the reaction IrCl(CO)3* → IrCl(CO)2* + CO* on Ir(111) precovered with 5.8 NH per nm² (1.03 nm² cell) was studied in harmonic transition-state theory on rev-vdW-DF2 (remark: this method missed its lab check on clean surfaces' barriers; the layer rearranges into a higher form than its reference, and a lower one may exist; may be too fast, as any rise to the separated fragments isn't counted), where its log10 of the reaction probability per collision from the gas (300 °C, if the layer doesn't block it) equals 0.0.
Within PBEsol on HSE06 geometries, a Mg–Ta defect pair (MgHf–TaHf) in orthorhombic hafnium(IV) oxide (Pca2₁, #29) (charge -2, spin 1/2, about C1 symmetry, nucleus: Hf with 7 O at 2.04 to 2.23 Å, 3.45 Å from the atom with the most spin) (remark: the electron may be partly the host's own) is found to have a net spin on the atom (in its Voronoi cell) of 0.014 electrons.
Within GGA-PBEsol, the band of the O-H stretch of OH bonded to Ga (one mode per cell) at the reacting site after the step O-SiH2(NHtBu)* + H2O → O-SiH2(OH)* + tBuNH2 (earlier: SiH2(NHtBu)2 binds at O-H and loses NHtBu as tBuNH2) on a-InGaZnO₄ surface at a coverage of 6.9 OH/nm² (cell covering 1.2 square nanometres) (remark: not checked against measurements; one small patch, and a learned potential made the glass; the product may have lower forms; rough, from few k-points) is found to have an infrared intensity (per cell, summed over both in-plane directions) of 53 km/mol.
Within DD-PBE0 on HSE06 geometries, an Au–Se defect pair (AuSi–SeSi) in elemental silicon-I (charge +2, spin 1/2, about Cs symmetry, nucleus: Si with 4 Si at 2.35 to 2.37 Å, 7.82 Å from the atom with the most spin, mean of 2 alike) is found to have a net spin on the atom (in its Voronoi cell) of 0.019 electrons.